[PBEsol+D3] CO₂ (carbon dioxide) (No. 136): calculated band-gap energy = 6.75 eV
[LDA] FeRh₄SnZn₂ (No. 123): calculated band-gap energy = 0.00 eV
[DD-RSH-CAM] N₃ScW (No. 161): calculated band-gap energy = 2.29 eV
[rSCAN] ZnGa₂O₄ (zinc gallium oxide) (No. 63): calculated band-gap energy = 2.44 eV